Calculated properties

| Crystal | Symmetry | Method | Remark | CaSn₂–CaAs₂ mixing energy (Cmcm endmembers as reference) [meV/atom] |
|---|---|---|---|---|
| Ca₄SnAs₇ | Cm | DFT (PBEsol) | doubtful | -2.507 |